DFT results

crystal & symmetry & system & lab value & theory & remark & calculated band gap [eV] \\
\hline
ZnPb₃STe₃ & Amm2, no. 38 & - & - & TASK & - & 1.6 \\
VTaSi & P4/nmm & on the lattice of HfTaSi & - & hybrid DFT (HSE06) & - & 0.0 \\
VGe2 & I4/mmm & +3.6% shear strain between [001] and [110] & - & WC & - & 0.0 \\
3R-WS₂ & - & -1.2% (0001) biaxial strain & unstrained WS2 (3R, R3m): optical gap 2.07 eV & r²SCAN+D3(BJ) & - & 1.2 \\
NaRbBi2Te4 & C2 & - & - & hybrid DFT (HSE06) & - & 1.4 \\
GeSi₂ & P3̄m1, no. 164 & +0.5% (0001) biaxial strain & - & hybrid DFT (HSE06) & - & 1.1 \\
LaScNb2O8 & I-4 & - & - & DD-RSH-CAM & - & 6.4 \\
fluorite-type Sn₂Pt & - & biaxially strained by +2% in the (111) plane, cell otherwise fixed & - & hybrid DFT (HSE06) & - & 0.0 \\
Zr2Zn3Si & Pmm2 & on the lattice of Zr2Zn3Ga & - & DFT (r2SCAN) & - & 0.0 \\
RbScO2 & I-42d & on the lattice of RbAlO2 & - & GW (G0W0 from HSE06) & - & 6.6 \\
Nb₂Ta₂GeSi & P4mm, no. 99 & - & - & mBEEF & - & 0.0 \\
Pd₂GeSi & Pmc2₁, no. 26 & - & - & HSE12+SOC & - & 0.0 \\
stannite-type CdCu₂SiTe₄ & - & biaxially strained by +3% in the (110) plane, cell otherwise fixed & - & GW (G0W0 from HSE06) & - & 1.0 \\
Mg2AlIn3O8 & R-3m & on the lattice of Mg2AlGa3O8 & - & hybrid DFT (HSE06) & - & 4.8 \\
ZnCd₃Se₃Te & Cm, no. 8 & uniaxial strain ∥ [100]: +0.75% & - & DFT (r2SCAN) & - & 0.9 \\
Ga₂AsBi & I4̄2d, no. 122 & - & - & TASK & - & 0.0 \\
Mg₃S₂Se & R3m, no. 160 & - & - & hybrid DFT (HSE06) & - & 3.8 \\
Co₂NbZr₂ & Immm, no. 71 & - & - & OFR2 & - & 0.0 \\
ZrMgO₃ & R3c, no. 161 & - & - & DFT (LDA) & - & 4.8 \\
GaBPSb & I2₁2₁2₁, no. 24 & - & - & DFT (LDA) & doubtful: the gap is so narrow that the bands may be crossed or inverted & 0.1 \\
Mg3ZnSe4 & Amm2 & +1% biaxial strain in the (010) plane & - & WC & - & 1.9 \\
HgMg₆S₆Se & R3m, no. 160 & - & - & hybrid DFT (HSE06) & - & 2.2 \\
Al₂Ta & Cmcm, no. 63 & - & - & LDA (VWN) & - & 0.0 \\
GeSiC₂ & R3m, no. 160 & uniaxial strain ∥ [0001]: -1% & - & SOGGA11 & doubtful: the gap is so narrow that the bands may be crossed or inverted & 0.1 \\